BiCoPtO6 (space group P-31c)
functional: r2SCAN+U
unscreened plasma energy of free electrons: 1.43 eV
least unscreened plasma energy over polarisations: 1.29 eV
sunlight absorbed by an opaque piece: 67 %
daylight through a 10 nm film: 75 %
width of hyperbolic range: 0.00 eV
mean interband ε2 from 800 to 2500 nm: 16

Rb3AsO3S (space group P21/m)
functional: r2SCAN meta-GGA
distance to the next valence band: 0.00 eV

MgAu5In4 (space group P1)
functional: r2SCAN meta-GGA
resistivity times mean free path along worst axis: 16.4 ×10⁻¹⁶ Ω m²

Sr2CaIn2As4 (space group C2/m)
functional: r2SCAN+SOC
valence spin splitting: 0.00 meV
valence spin splitting coefficient α: 0.00 eV Å
conduction spin splitting: 0.00 meV
conduction spin splitting coefficient α: 0.00 eV Å

SrTi(AsO4)2 (space group C2/m)
functional: r2SCAN meta-GGA
quadrupole coupling size (Ti): 28.1 MHz
highest NQR line (Ti): 6.00 MHz
field gradient Vzz (As): -7.31 ×10²¹ V/m²
field gradient's asymmetry (As): 0.15
quadrupole coupling size (As): 55.0 MHz
highest NQR line (As): 27.6 MHz

TiSn2Se6 (space group C2/m)
functional: r2SCAN+rVV10
elastic constant (C11): 40.0 GPa
elastic constant (C12): 20.3 GPa
elastic constant (C13): 32.0 GPa
elastic constant (C22): 116 GPa
elastic constant (C23): 18.2 GPa
elastic constant (C33): 54.3 GPa

CsErGeTe3 (space group P21/m)
functional: r2SCAN+rVV10
energy of formation: -1.1 eV/atom

Zr2CrCo3 (space group R-3m)
functional: r2SCAN meta-GGA
reflectance (450 nm): 60 %
reflectance (550 nm): 60 %
reflectance (633 nm): 62 %
reflectance (650 nm): 62 %

HgGa4As4S (space group R3m)
functional: r2SCAN meta-GGA
elastic constant (C11): 127 GPa
elastic constant (C12): 39.5 GPa
elastic constant (C13): 35.7 GPa
elastic constant (C33): 148 GPa
elastic constant (C44): 35.2 GPa
elastic constant (C14): -11.7 GPa

LaTh5S6 (space group C2/m)
functional: r2SCAN meta-GGA
nearest neighbours (Th–S): 2.85 Å
nearest neighbours (La–S): 2.90 Å

Sb2O5 (space group Cmmm)
functional: r2SCAN meta-GGA
gap slope with pressure: 74.3 meV/GPa
calculated gap slope with log volume: -13.9 eV
calculated least direct gap slope with log volume: -14.4 eV
hydrostatic bulk modulus: 187 GPa

RbAlTiO4 (space group Pna21)
functional: r2SCAN meta-GGA
energy above hull: 5 meV/atom
cohesive energy: 5.97 eV/atom
density: 3.12 g/cm³

Rh5Cu2SiB2 (space group P4/mbm)
functional: r2SCAN meta-GGA
permittivity at 633 nm (ε1): 1.4
permittivity at 633 nm (ε2): 17

(H3O)LiSO4 (space group Pna21)
functional: r2SCAN meta-GGA
gap slope with pressure: 76.8 meV/GPa
calculated gap slope with log volume: -2.60 eV
calculated least direct gap slope with log volume: -2.60 eV
hydrostatic bulk modulus: 33.9 GPa

MoAl5 (space group P321)
functional: r2SCAN meta-GGA
mean Bader charge (Mo): -1.97 e
mean Bader charge (Al): 0.39 e

BaCuV2O7 (space group Pnma)
functional: r2SCAN+U
net moment: 0.1 μB/atom

Mg5Ni6Si (space group Immm)
functional: r2SCAN meta-GGA
nearest neighbours (Ni–Si): 2.34 Å
nearest neighbours (Mg–Ni): 2.51 Å

BaAg3In2 (space group P6/mmm)
functional: r2SCAN meta-GGA
nearest neighbours (Ag–In): 2.90 Å
nearest neighbours (Ba–In): 3.53 Å

MgPo (space group F-43m)
functional: r2SCAN+rVV10
bulk modulus: 33 GPa

TiSn(BO3)2 (space group R-3)
functional: r2SCAN meta-GGA
mean electron mass: 4.70 m_e

Sr3Cu4Zn2 (space group C2/m)
functional: r2SCAN meta-GGA
elastic constant (C46): -0.4 GPa

Sc2S3 (space group R-3c)
functional: r2SCAN meta-GGA
shear modulus: 38.9 GPa
Young's modulus: 102 GPa
Poisson ratio: 0.31
density: 2.92 g/cm³
hydrostatic bulk modulus: 87.8 GPa
universal anisotropy index: 0.18
experiment: Sc2S3 (Fddd): density 2.89 g/cm³ (pycnometer)

BaAl2 (space group C2/m)
functional: r2SCAN meta-GGA
resistivity times mean free path along worst axis: 42.2 ×10⁻¹⁶ Ω m²

YbAuSi (space group Imm2)
functional: r2SCAN meta-GGA
electrons per atom (filled shells, Si 3p): 2.9
band centre from the Fermi level (filled shells, Si 3p): -3.67 eV